Computed values

r2SCAN meta-GGA run on Ta4Mo (1 0 0) in I4/m, 14.6 Å film finished: work function = 4.0 eV